[PBE] cubic PbSiO₃ (space group Pm3̄m), -0.8% biaxial strain in the (111) plane: harmonic mean of the directional hole effective masses = 0.490 mₑ, energy relative to the unstrained structure = 2.432 meV/atom, mean in-plane normal stress in the tension-positive convention = -4.247 GPa